{"formula": "ordered InP0.25As0.25Sb0.5", "sg": "Pmm2", "xc": "HSE03", "computed lowest direct bandgap [eV]": 0.180}